First-principles data

Q: What does Stillinger-Weber (force field) give for CdZnSSe [P3m1] (-2.4% biaxial strain in the (0001) plane, other dimensions held) (remark: without LO-TO splitting)?
A: The maximum zone-center phonon frequency (no LO-TO splitting) is 442 cm^-1.